| Compound | Case | Functional | Remark | Result |
|---|---|---|---|---|
| gallium(III) nitride | gallium-site vacancy next to a manganese-for-gallium substitution, charge -3, spin 2, about Cs symmetry, nucleus: Ga with 4 N at 1.90 to 1.95 Å, 3.23 Å from the atom with the most spin | HSE | may be spin-contaminated | nuclear quadrupole coupling constant (NQCC) of gallium-69 -11.9 MHz; asymmetry of the EFG tensor 0.05; Voronoi spin population of the atom 0.010 electrons; atomic s spin population ρs (PAW sphere) 0.004 electrons; Np↑ − Np↓ in the atom's PAW sphere 0.005 electrons; d-orbital spin population in the atom's PAW sphere 0.002 electrons |
| β-gallia | interstitial lithium next to a nitrogen-for-oxygen substitution, charge +1, spin 1/2, on the O site with 3 Ga at a mean 1.87 Å, about C1 symmetry, nucleus: Ga with 5 O at 1.94 to 2.13 Å and 1 N at 1.95 Å, 1.95 Å from the atom with the most spin | DD-PBE0 on HSE06 geometries | - | nuclear quadrupole coupling constant (NQCC) of gallium-69 -27.8 MHz; Voronoi spin population of the atom -0.004 electrons |